Calculated properties

V₁₈CuNi₂P₃ (P3, trigonal); DFT (r2SCAN); formation energy from the elements -0.38 eV atom⁻¹
YZr3N4 (Cmmm), neutral H interstitial, 32-atom cell; HISS; DOS within ~0.4 eV of E_F 0.222 states/eV per atom
Zr₄FeGa (P4/mcc, tetragonal); DFT (r2SCAN); formation energy from the elements -0.22 eV atom⁻¹
TaNb₄Mo₅ (P4/mmm, tetragonal), neutral Ta-on-Mo antisite (site 3 of 3), 40-atom supercell; r²SCAN+SOC; DOS within ~0.4 eV of E_F 0.736 states/eV per atom
Sr₂Cu₆As₅ (I4/mmm, tetragonal), (101) surface, 4.1 Å thin film; rev-vdW-DF2 (remark: doubtful: it includes the strain energy of another functional's geometry); surface formation energy 0.87 J/m2
MoW₂O₈ (Amm2, orthorhombic); DFT (r2SCAN); cell length a 3.779 angstrom; unit-cell parameter b 6.523 angstrom; unit cell dimension c 10.17 angstrom
RhMnSe₄ (P2/m, monoclinic), nanosheet, 1L; r²SCAN+rVV10; formation energy from the elements -0.45 eV atom⁻¹
RbSO₂H (C2/m, monoclinic), neutral Rb vacancy defect (5-fold site), 40-atom supercell; r²SCAN+rVV10; total magnetic moment per cell 1 μ_B; largest atomic spin magnetic moment 0.475 μ_B
AgIn₂ (Fm3̄m, cubic), neutral In vacancy defect, 24-atom supercell; optB88-vdW; DOS within ~0.4 eV of E_F 0.392 states/eV per atom
MgB₂C₂ (Pnnm, orthorhombic), (001) surface, 5.5 Å thin film; DFT (PBEsol); surface formation energy 2.65 J/m2
A15 triniobium aluminide, Ga dopant on an Al site, doped with 12.5% gallium; DFT (r2SCAN) (remark: doubtful: the cells may differ in a second way, such as a distortion that only some of them made, so their differences needn't come from the stated change); DOS within ~0.4 eV of E_F 1.179 states/eV per atom
Mg₅TiIr₆ (Immm, orthorhombic), (001) surface, 13.0 Å thin film; r²SCAN+D3(BJ) (remark: doubtful: it includes the strain energy of another functional's geometry); surface formation energy 2.27 J/m2